Simulation summary

PW91 predicts that Nb6AlIn in Pm-3 (remark: doubtful: the cell and its end members may not have kept one structure) has an energy of mixing from Nb3Al and Nb3In in the Pm-3n structure of 1.358 meV/atom.